Calculated properties

Q: What does HSE06 hybrid DFT give for monoclinic Ga$_{6}$P$_{2}$As$_{3}$Sb (space group Cm)?
A: The theoretical minimum direct band gap is 1.106 eV.

Task: estimate the vdW-DF-cx result for orthorhombic TiNi$_{3}$Si$_{4}$ (space group Pmc2$_{1}$) (remark: doubtful: it includes the strain energy of another functional's geometry).
Answer: formation enthalpy -0.50 eV atom⁻¹

Q: What does DFT (PBEsol) give for Hf$_{Sc}$ in tetragonal Y$_{4}$ScAs$_{5}$ (space group I4/m) (on 1 of 4 sublattice sites)?
A: The mean density of states in a window of roughly ±0.4 eV centred on E$_{F}$ is 0.142 states/eV per atom.

Task: estimate the MGGAC result for tetragonal TiTaGe (space group I4/mmm).
Answer: mean density of states in a window of roughly ±0.2 eV centred on E$_{F}$ 0.495 states/eV per atom

Q: What does PET-OMat-S (machine-learned potential) give for monoclinic LiBaGaP$_{2}$ (space group C2/m)?
A: The minimum optical phonon frequency ω$_{min}$ at the Γ point (imaginary modes negative) is 59.79 1/cm.

Task: estimate the SCAN+rVV10 result for orthorhombic Ta$_{4}$Mo$_{5}$ (space group Fmmm).
Answer: mean density of states in a window of roughly ±0.4 eV centred on E$_{F}$ 0.589 states/eV per atom

Task: estimate the PBEsol+DMFT result for hexagonal TaCrB$_{4}$ (space group P6/mmm).
Answer: largest long-lived d-shell local moment in the paramagnetic state 1.001 Bohr magnetons, maximum short-time (τ = 0) d-shell moment 2.131 Bohr magnetons and quasi-particle mass in units of the bare band mass 1.865

Q: What does DFT (PBEsol) give for the (11-20) surface plane of rhombohedral Ti$_{3}$WRu$_{4}$ (space group R-3m) (4.3 Å thick film)?
A: The E$_{surf}$ is 2.47 J m-2.